Calculated properties

interstitial H in a-InGaZnO₄ cooled at a rate of 3 K ps⁻¹ was studied in HISS (remark: a learned potential made the glass; not checked against measurements), where its standard deviation over samples of the transition level (+1/-1, between each charge's most stable site, counting only the hydride at -1) equals 0.14 eV.